{"formula": "diamond (carbon)", "case": "monovacancy next to a monovacancy, charge -1, spin 1/2, about Cs symmetry, nucleus: C with 3 C at 1.49 to 1.51 Å, 3.04 Å from the atom with the most spin, mean of 2 alike", "xc": "hybrid DFT (HSE06)", "remark": "may be spin-contaminated", "¹³C isotropic hyperfine parameter a_iso [MHz]": -213, "anisotropic ¹³C HFC A_aniso (A∥ = A_iso + 2A_aniso) [MHz]": -56.3, "Voronoi spin population of the atom [electrons]": -0.543, "l = 0 projected spin population in the atom's PAW sphere [electrons]": -0.039, "p-projected spin magnetization within the atom's PAW sphere [electrons]": -0.315}
{"formula": "4H-carborundum", "case": "Ga dopant on a Si site next to a Sc dopant on a Si site, 4H polytype, charge -1, spin 1/2, on the hexagonal site of Si and the quasi-cubic site of Si, about Cs symmetry, nucleus: C with 3 Si at 1.84 to 1.85 Å and 1 Ga at 1.98 Å, 3.11 Å from the atom with the most spin, mean of 2 alike", "xc": "DD-PBE0 on HSE06 geometries", "¹³C isotropic hyperfine parameter a_iso [MHz]": 4.08, "anisotropic ¹³C HFC A_aniso (A∥ = A_iso + 2A_aniso) [MHz]": 3.56, "Voronoi spin population of the atom [electrons]": 0.032}